Simulation summary

Crystal; Space group; Method; Result
C6H16Cl6N4O4Re; P-1, #2; r2SCAN+rVV10; "second-order elastic constant C45 3.4 GPa; second-order elastic constant C46 1.5 GPa; second-order elastic constant C56 -0.3 GPa"
SrIrIn3Ga; Pmma, #51; r2SCAN; "second-order elastic constant C11 117 GPa; second-order elastic constant C12 61.6 GPa; second-order elastic constant C13 39.2 GPa; second-order elastic constant C22 110 GPa; second-order elastic constant C23 48.5 GPa; second-order elastic constant C33 99.3 GPa"
CaNi2Sb2; C2/m; r2SCAN; "bandwidth of hyperbolic dispersion 0.00 eV; average interband dielectric loss factor ε″ over the 800–2500 nm band 17"
SrAu2In4; Cmmm, #65; r2SCAN; calculated band gap including spin-orbit coupling 0.00 eV